Computed values

compound; space group; case; functional; calculated band gap [eV]
PbSi2Ge3; I-4m2; I-4m2 order; rSCAN; 0.00
ZrPt3S6Se2; P3m1; -; GGA-PBEsol; 0.00